DFT results

formula, symmetry, functional, result
beta-Hf2O(PO4)2, -, r2SCAN, electronic dielectric constant 3.17; ionic permittivity 6.75; index of refraction (n) 1.78; refractive index anisotropy (Δn) 0.123; normal-incidence reflectance below the band gap 0.079; electronic polarizability 17.0 Å³ per formula unit
monoclinic CaCuF5, #15, HSE06, electronic dielectric constant 2.64; index of refraction (n) 1.63; refractive index anisotropy (Δn) 0.064; normal-incidence reflectance below the band gap 0.057; electronic polarizability 8.13 Å³ per formula unit
tetragonal Zr2RuPtSb2, #122, HSE06, electronic dielectric constant 15.0; index of refraction (n) 3.87; refractive index anisotropy (Δn) 0.006; normal-incidence reflectance below the band gap 0.347; electronic polarizability 25.0 Å³ per formula unit
monoclinic Ca2ScSbO6, #12, HSE06, electronic dielectric constant 3.67; index of refraction (n) 1.91; refractive index anisotropy (Δn) 0.012; normal-incidence reflectance below the band gap 0.098; electronic polarizability 13.8 Å³ per formula unit